a mean-field microkinetic model on RPBE//rev-vdW-DF2 (worse than guessing on published processes) run on molybdenum deposition on a Mo(110) substrate by thermal ALD with sequential CpMo(NO)(CO)2 and NH3 exposures, doses: 10 Pa for 2 s then 100 Pa for 10 s, with 5 s purges (remark: this model missed its lab check; the model has no sink for the precursor's carbon, so any that stays limits growth; no growth of Mo, with solid C favoured; that may be false, as this functional puts deposition too far uphill; not yet steady) finished: net growth per cycle (GPC) of Mo at 400 °C = 0.00 atoms/nm²
a mean-field microkinetic model on r2SCAN+rVV10//rev-vdW-DF2 (worse than guessing on published processes) run on thermal ALD of Mo3Si on Si-terminated Mo3Si(110) from MoF6, then SiH3Cl, doses: 10 Pa for 2 s then 100 Pa for 10 s, with 5 s purges (remark: this model missed its lab check; some by-products' volatility is assumed; saturation is unsure, as dense layers rebuild the surface; no growth of Mo3Si; that may be false, as this functional puts deposition too far uphill) finished: net growth per cycle (GPC) of Mo at 100 °C = 0.081 atoms/nm², net growth per cycle (GPC) of Si at 100 °C = 0.16 atoms/nm²
a mean-field microkinetic model on r2SCAN+rVV10//rev-vdW-DF2 (worse than guessing on published processes) run on AB-type thermal ALD of MoSi2 on silicon-terminated hexagonal MoSi2(10-11) (A = MoCl5, B = SiH4), doses: 10 Pa for 2 s then 100 Pa for 10 s, with 5 s purges (remark: this model missed its lab check; some by-products' volatility is assumed; saturation is unsure, as dense layers rebuild the surface; etching; that may be false, as this functional puts deposition too far uphill; the amount may depend on the film's assumed reach) finished: net growth per cycle (GPC) of Mo at 400 °C = -5.0 atoms/nm², net growth per cycle (GPC) of Si at 400 °C = -10 atoms/nm²